DFT results

Compound  Symmetry  System  Method  Remark  E$_{f}$ [eV]
CHfOTi  R3m, no. 160  neutral Ti-on-Hf antisite defect (TiHf), relative to the pure elements, supercell of 28 atoms  GGA-PBEsol  -  0.01
CN$_{2}$Ti$_{3}$  C2/m, no. 12  neutral missing Ti atom (VTi) (site 2 of 4), relative to the pure elements, supercell of 36 atoms  GGA-PBEsol  -  5.20
Mo$_{3}$Te$_{8}$W  Imm2, no. 44  neutral missing Te atom (VTe) (site 3 of 4), relative to the pure elements, supercell of 24 atoms  LDA  doubtful: it includes the strain energy of another functional's geometry  3.29
rock-salt PSn  Fm$\bar{3}$m, no. 225  neutral P-on-Sn antisite defect (PSn), supercell of 32 atoms, under phosphorus-rich conditions  GGA-PBE  doubtful  0.48
C$_{3}$NNb$_{4}$  Fmm2, no. 42  neutral missing C atom (VC) (site 2 of 2), relative to the pure elements, supercell of 24 atoms  GGA-PBE  -  0.95
tiemannite (HgSe)  -  neutral missing Se atom (VSe), supercell of 32 atoms, under mercury-rich conditions  optB88-vdW  -  1.02
Zr2Ge2PCl  P4mm  neutral Cl-on-Ge antisite, 24-atom cell, from the pure elements  PET-MAD-S 1.6 (machine-learned potential)  -  1.03
Ca2AuN  P21/m  neutral Ca vacancy (4-fold site), 32-atom cell, from the pure elements  MACE-MPA-0 (machine-learned potential)  -  3.97